DFT results

According to r²SCAN+rVV10, wz-Al₀.₆₇Sc₀.₃₃N with a cation-site In concentration of 2.08% (stress-free, one quasi-random Al31Sc16InN48 cell, lowest unconstrained path found for polarization reversal in 48 formula units) has a V‡ per cation site of 23.36 Å³, an axial ratio c/a at the transition state of 1.502 and a theoretical band gap (at the transition state) of 3.11 eV. According to r²SCAN+rVV10, antipolar orthorhombic (Pbca) Hf0.5Zr0.5O2 with Ce on 6.25% of the cation sites (clamped to the polar phase's (111) plane at -1% biaxial strain, in its own lowest orientation, one quasi-random Hf15Zr15Ce2O64 cell) has an average volume per cation of 33.43 Å³ and a mean biaxial stress (tension positive) of -3.5 GPa. At the r²SCAN+rVV10 level, polar orthorhombic (Pca21) HfO2 with Si on 3.12% of the cation sites and uncompensated vacancies on 1.56% of the O sites (stress-free, one quasi-random Hf31SiO63 cell, lowest unconstrained path found for polarization reversal in 32 formula units) (remark: the saddle is unconfirmed) shows a V‡ per cation site of 34.72 Å³ and a theoretical band gap (at the transition state) of 2.04 eV. At the r²SCAN+rVV10 level, polar orthorhombic (Pca21) Hf0.5Zr0.5O2 with Ge on 6.25% of the cation sites ((111) film at +1% biaxial strain, one quasi-random Hf15Zr15Ge2O64 cell, uniform polarization reversal through the tetragonal structure) (remark: the tetragonal structure is distorted) shows a V‡ per cation site of 33.83 Å³ and a theoretical band gap (at the transition state) of 4.58 eV.